Simulation summary

scalar-relativistic r²SCAN run on free pair of neutral rhenium and osmium atoms, lowest electronic state found finished: HOMO energy at 1 Å = -4.93 eV, HOMO energy at 1.1 Å = -4.48 eV, HOMO energy at 1.2 Å = -4.18 eV, HOMO energy at 1.3 Å = -3.45 eV, HOMO energy at 1.4 Å = -3.66 eV, HOMO energy at 1.5 Å = -3.83 eV